Simulation summary

compound	symmetry	method	energy above the rivals' mixture by the RPA [meV per atom]
trigonal NbCr₂C₂	P-3m1, #164	the RPA on the rivals' mixture (on r2SCAN's orbitals)	77